First-principles data

BaIrSi in P4/nmm | the bands' velocities (r²SCAN, with PBEsol's spin-orbit correction) | plasma energy in r2SCAN, with any correction for spin-orbit coupling: 2.54 eV